1. ZrCo2P2 (I4/mmm): r2SCAN+rVV10 density of states within about 0.2 eV of the Fermi level 0.323 states/eV per atom, spin polarisation near the Fermi level -11.98 %, largest spin moment on one atom 0.697 μB